Computed values

At the r2SCAN+rVV10 level, La6AsP3S2 in C2/m shows an imaginary part of the interband dielectric function at 3 eV of 5.8 and an imaginary part of the interband dielectric function at 5 eV of 7.5.